Simulation summary

## W_5 on TiN(111) with the next N plane completely substituted by NH groups
r2SCAN+rVV10 results
remark: an idealized termination; this method missed its lab check; reactions weren't searched for, so a lower one may exist
energy of a form that breaks surface bonds, relative to the lowest intact form: -2.35 eV

## Ni_3 on the (101) surface of α-cristobalite SiO2 bearing 4.9 F atoms per nm²
r2SCAN+rVV10 results
remark: this method missed its lab check; reactions weren't searched for, so a lower one may exist
energy of a form that breaks surface bonds, relative to the lowest intact form: -0.47 eV

## Al_5/1T-PtSe2 (monolayer)
r2SCAN+rVV10 results
remark: this method missed its lab check; reactions weren't searched for, so a lower one may exist
energy of a form that breaks surface bonds, relative to the lowest intact form: -6.34 eV

## Pt_2 on Si(111):CH3, one CH3 per outermost Si atom
r2SCAN+rVV10 results
remark: this method missed its lab check; reactions weren't searched for, so a lower one may exist
energy of a form that breaks surface bonds, relative to the lowest intact form: -2.60 eV

## adsorbed iridium cluster of 2 atoms on single-layer WSe2
r2SCAN+rVV10 results
remark: this method missed its lab check; reactions weren't searched for, so a lower one may exist
energy of a form that breaks surface bonds, relative to the lowest intact form: -2.53 eV

## 4-atom W cluster on bare CoSi2(111), ending in a Si-Co-Si trilayer
r2SCAN+rVV10 results
remark: this method missed its lab check; reactions weren't searched for, so a lower one may exist
energy of a form that breaks surface bonds, relative to the lowest intact form: -0.24 eV

## adsorbed W cluster of size n = 4 on an isolated MoS2 monolayer with a 1/16 fraction of S vacancies in its top S plane
r2SCAN+rVV10 results
remark: this method missed its lab check; reactions weren't searched for, so a lower one may exist
energy of a form that breaks surface bonds, relative to the lowest intact form: -1.79 eV

## Al(111)-supported Co4 cluster
r2SCAN+rVV10 results
remark: this method missed its lab check; reactions weren't searched for, so a lower one may exist
energy of a form that breaks surface bonds, relative to the lowest intact form: -2.80 eV

## 2-atom Cu cluster on Ru(0001), with a full layer of H in fcc hollows
r2SCAN+rVV10 results
remark: this method missed its lab check; reactions weren't searched for, so a lower one may exist
energy of a form that breaks surface bonds, relative to the lowest intact form: -0.75 eV

## adsorbed titanium cluster of 3 atoms on clean TiC(100)
r2SCAN+rVV10 results
remark: this method missed its lab check; reactions weren't searched for, so a lower one may exist
energy of a form that breaks surface bonds, relative to the lowest intact form: 0.08 eV

## Co(0001)-supported Mo6 cluster
RPBE results
remark: the same calculation in r2SCAN+rVV10 missed its lab check; reactions weren't searched for, so a lower one may exist
energy of a form that breaks surface bonds, relative to the lowest intact form: -0.27 eV

## Ru_6/1T-HfS2 (monolayer)
r2SCAN+rVV10 results
remark: this method missed its lab check; reactions weren't searched for, so a lower one may exist
energy of a form that breaks surface bonds, relative to the lowest intact form: -2.27 eV